trigonal V2TeSe6 in #162; LDA; electronic density of states near the Fermi level (within about 0.2 eV) 1.010 states/eV per atom; spin polarisation of the electronic states near the Fermi level 93.92 %; largest local spin magnetic moment μ_spin 1.177 Bohr magnetons
trigonal Si2Te3 (disilicon tritelluride) in #162, +1.5% [1-100]/[11-20] shear strain; r²SCAN+rVV10; electronic density of states near the Fermi level (within about 0.2 eV) 0.351 states/eV per atom; strain energy per atom 0.553 meV per atom; tangential stress 0.408 GPa
B11 AgTi, uniaxially strained by +1.6% along [110]; PBEsol; electronic density of states near the Fermi level (within about 0.2 eV) 0.450 states/eV per atom; strain energy per atom 0.879 meV per atom; longitudinal stress in uniaxial tension (+) or compression (−) 1.163 GPa
TaMo6 in I4/mmm; HISS; electronic density of states near the Fermi level (within about 0.2 eV) 0.257 states/eV per atom
hexagonal Sc2N in #186; rSCAN; electronic density of states near the Fermi level (within about 0.2 eV) 0.703 states/eV per atom
tetragonal Al4Pd5Y in #123, uniaxially strained by +1.5% along [100]; rev-vdW-DF2 (remark: doubtful); electronic density of states near the Fermi level (within about 0.2 eV) 0.402 states/eV per atom
Zr5N4 in R-3m; r2SCAN; electronic density of states near the Fermi level (within about 0.2 eV) 0.475 states/eV per atom
tetragonal Ir2VTiY in #119; PBEsol; electronic density of states near the Fermi level (within about 0.2 eV) 0.750 states/eV per atom; G_Hill 52.40 GPa; Young's modulus E in the Hill approximation 142.7 GPa; c11 240.2 GPa; c12 129.1 GPa; c13 140.4 GPa